Simulation summary

Crystal	Space group	System	Theory	Volume [Å³/atom]
BeZnO2	Pmn21	-1% biaxial strain in the (001) plane	GGA-PBE	9.3